First-principles data

[PET-OMAD-S (machine-learned potential)] TaNb5C6 (space group P-6) (remark: doubtful: the cell and its end members may not have kept one structure): E_mix (ref. TaC and NbC, both P-62m) = -5.905 meV per atom
[DFT (LDA)] Ta5NbC6 (space group P-62m) (remark: doubtful: it includes the strain energy of another functional's geometry): E_mix (ref. TaC and NbC, both P-62m) = -12.19 meV per atom